crystal  system  theory  remark  result
B4 ZnO  Ir dopant on a Zn site (IrZn), charge 0, spin 3/2, about C3v symmetry, nucleus: O with 3 Zn at 1.96 to 1.97 Å and 1 Ir at 2.15 Å, 2.15 Å from the atom with the most spin, mean of 3 alike  PBEsol on HSE06 geometries  -  isotropic ¹⁷O hyperfine coupling a -21.3 MHz; axial ¹⁷O hyperfine coupling b (A∥ = a + 2b) -4.02 MHz; quadrupole coupling eQVzz/h of ¹⁷O -1.64 MHz; net spin on the atom (in its Voronoi cell) 0.168 electrons
zinc-blende GaAs  O dopant on an As site (OAs), total magnetic moment 0 μB for q = +1 and 1 μB for q = 0  HISS + one-dimensional multiphonon theory with HSE06 coupling  one charge is never the lowest (negative U); such values missed their lab check badly, and real capture can be far faster  direct multiphonon capture cross-section at 300 K (hole capture at charge 0) 8.9e-20 cm²
diffusion of the interstitial H along the coincidence interface of tetragonal MoSi2(110) with β-Si3N4(0001)  3:1 coincidence cell, rotation angle 29.9°, Si3N4 strained by 3.1% and 2.8%  DFT (PBEsol)  the same calculation in r2SCAN missed its lab check; an idealized interface; some host atoms leave their sites in the lowest form  migration barrier (along [-111]) 1.45 eV; migration barrier (in the plane, perpendicular to [-111]) 1.45 eV; migration barrier in the easiest direction minus the bulk's 1.02 eV; migration barrier in the easiest direction minus the bulk's, plus the segregation energy -0.76 eV
Si0.5Ge0.5(100)-(2×1):H (one H bonded to each dimer atom)  band of the scissor of CH2 bonded to C and N (mixed with the antisymmetric deformation of CH3 bonded to C; 2 modes per cell) at the reacting site after the step Si-H* + Hf(NEtMe)4 → Si-Hf(NEtMe)3* + HNEtMe, simulation cell of 1.2 nm²  rev-vdW-DF2  one random arrangement of the alloy; the product may have lower forms  harmonic wavenumber (intensity-weighted mean) 1415 cm-1